First-principles data

1. the reaction Ru(hfac)2(CO)2* → Ru(hfac)(CO)2* + hfac* on Ru(0001) precovered with 0.6 hfac per nm², 1.59 nm² cell, hfac: hexafluoroacetylacetonate: optB88-vdW//rev-vdW-DF2 (remark: the same calculation in rev-vdW-DF2 missed its lab check on clean surfaces' barriers; the clean surface was searched harder than the layer; DFT didn't follow the whole path; the clean surface's value is doubtful; it binds differently on the clean surface) change in transition-state energy from the clean surface, with both energies relative to the gas -0.08 eV
2. elementary step Ir(CH2CHCH2)3* → Ir(CH2CHCH2)2(CH2CCH2)* + H* on CH3C-covered Ir(111) with 5.0 preadsorbed CH3C per nm², supercell area of 1.61 nm²: RPBE//rev-vdW-DF2 (remark: the barrier may be too low, as DFT didn't follow the whole path; it binds differently on the clean surface; the clean surface's cell may differ in width) change in transition-state energy from the clean surface, with both energies relative to the gas 1.53 eV